Computed values

r²SCAN+D3(BJ)-ATM predicts that Cs₃CuF₆ [P-1] has a largest spin moment on one atom of 1.224 μB.